DFT results

LAK on r2SCAN geometries run on non-crystalline InGaZnO4, Ga atom (bonded to 4 O at 1.83 to 1.87 Å), quenched structure 2, no defects (remark: such values missed their lab check; a learned potential made the glass) finished: quadrupole coupling C_Q of ⁷¹Ga = -15.5 MHz